DFT results

crystal & space group & case & theory & result & experiment \\
\hline
ordered Mg$_{0.8}$Zn$_{0.2}$O & Immm & (010) in-plane biaxial strain of -3% & HSE06+BSE & exciton binding energy (lowest direct state) 0.540 eV; n$_{BSE}$(589 nm) 1.848 & - \\
AgReO$_4$ (silver perrhenate) & I$\bar{4}$ & - & PBEsol & elastic stiffness coefficient c$_{33}$ 4.76 GPa; elastic stiffness coefficient c$_{44}$ 1.24 GPa; Poisson's ratio from the Hill-averaged bulk and shear moduli 0.349; longitudinal wave velocity of the polycrystalline aggregate 1.110 km/s; polycrystalline transverse sound velocity 0.534 km/s; Θ$_D$ (elastic) 57.71 K & - \\
CdGa$_2$Se$_4$ (cadmium gallium selenide) & P$\bar{4}$2m & lattice parameters set to ZnGa$_2$Se$_4$ values & HISS & calculated direct band gap 2.644 eV & unstrained CdGa2Se4 (I-4): smallest direct gap 2.41 eV (optical absorption) \\
MnCo$_2$Sn intermetallic & Fm$\bar{3}$m & - & SevenNet-l3i5 (machine-learned potential) & lowest zone-center optical phonon frequency (negative if imaginary) 117.0 cm-1 & - \\
KLaS$_2$ (potassium lanthanum sulfide) & P6$_3$/mmc & - & r²SCAN+D3(BJ)-ATM & static ε$_r$ 11.6 & - \\
TaAg$_2$Cu$_3$ intermetallic & P4mm & at p = 16 GPa & HSE06 & electronic density of states near the Fermi level (within about 0.2 eV) 0.415 states/eV per atom & - \\
MnAl$_5$ intermetallic & P$\bar{6}$2m & (0001) in-plane biaxial strain of +1% & PBEsol & calculated electronic band gap 0.00 eV & - \\
CaIn2SiGe & C2/m & - & HSE06 & electronic density of states near the Fermi level (within about 0.4 eV) 0.094 states/eV per atom; mixing enthalpy with respect to P$\bar{3}$m1 CaIn$_2$Ge$_2$ and P$\bar{3}$m1 CaIn$_2$Si$_2$ 0.871 meV/atom & - \\